Within DFT-r2SCAN, the As8 Ga2 Mn6 Na3 V1 (10-10) surface (space group P-3m1) is found to have a workfunction of 3.2 eV.

the Sc3 Sr1 Te6 (001) surface (space group C2/m) was studied in DFT-PBEsol, where its workfunction equals 3.2 eV.

Experimentally, PtSi (Pnma) has a work function of 5.4 eV (300 K). the orthorhombic platinum monosilicide (101) surface was studied in DFT-r2SCAN, where its workfunction equals 5.0 eV.

the C5 Sc1 W4 (0001) surface (space group P6_3/mmc) was studied in DFT-r2SCAN, where its workfunction equals 3.1 eV.

the Hf2 Ni2 Sn1 (101) surface (space group P4_2/mnm) (alternate slab termination, spin-restricted) was studied in DFT-r2SCAN, where its workfunction equals 3.9 eV.

the Ga4 Li2 Mg1 (10-10) surface (space group P6_3/mmc) was studied in DFT-r2SCAN, where its workfunction equals 3.0 eV.

the Ba1 Na2 O1 (110) surface (space group P4/nmm) was studied in DFT-r2SCAN, where its workfunction equals 2.2 eV.

the In1 Sb1 Zr6 (201) surface (space group Pm-3) was studied in DFT-r2SCAN, where its workfunction equals 3.8 eV.